DFT results

1. monoclinic hafnium oxide, Si substitutional on Hf paired with a Si substitutional on Hf (Si_Hf–Si_Hf), net spin 0 μB at charge 0 and 1 μB at charge -1: DD-r2SCAN (remark: one charge is never the lowest (negative U); one vibration describes it poorly; the host also self-traps holes; such values missed their lab check) free-to-bound emission linewidth at 0 K (hole capture in charge state -1) 0.45 eV
2. 3C-silicon carbide, Pt substitutional on Si (Pt_Si), net spin 2 μB at charge 0 and 3 μB at charge -1: DD-r2SCAN (remark: the spin is unsure; such values missed their lab check) full width at half maximum of the emission band at 0 K for electron capture at charge 0 0.36 eV